Simulation summary

r2SCAN+rVV10 predicts that the clean (10-10) surface of GaN following HBr adsorption to a coverage of 6.1 molecules/nm² (in-plane supercell area: 0.99 nm2) (remark: from a provisional projection) has an ICOHP(H-N), mean for added H bonded to 1 N of -8.58 eV and a ⟨ICOBI⟩(H–N), added H, CN_N = 1 of 0.82.